According to DFT (r2SCAN), orthorhombic Y₅Si₂As₂ (space group Cmce, orthorhombic) has a stiffness coefficient c11 of 164 GPa, a stiffness coefficient c12 of 41.6 GPa, a stiffness coefficient c13 of 43.3 GPa, a stiffness coefficient c22 of 157 GPa, a stiffness coefficient c23 of 25.8 GPa and a stiffness coefficient c33 of 156 GPa.